Simulation summary

Ca2Fe12As7 [Pm] | DFT-r2SCAN | Ca 3d partial density of states at the Fermi level per eV per Ca atom 0.14 | Fe 3d partial density of states at the Fermi level per eV per Fe atom 0.56 | As 4s partial density of states at the Fermi level per eV per As atom 0.011 | As 4p partial density of states at the Fermi level per eV per As atom 0.13
RaSrP6 [Cm] | DFT-r2SCAN | CBM effective mass 0.26 m_e